Simulation summary

## full-Heusler LiIrGa2
DFT-LDA results
energy of formation: -0.51 eV/atom

## Ba3SrTa2O9 (No. 164)
r²SCAN+D3(BJ)-ATM results
energy of formation: -3.31 eV/atom

## ZrTi3Fe2Al6 (R3m)
DFT (PBEsol) results
energy of formation: -0.39 eV/atom

## ordered AgInSe0.5S1.5 (No. 5)
DFT-LDA results
remark: doubtful: it includes the strain energy of another functional's geometry
energy of formation: -0.43 eV/atom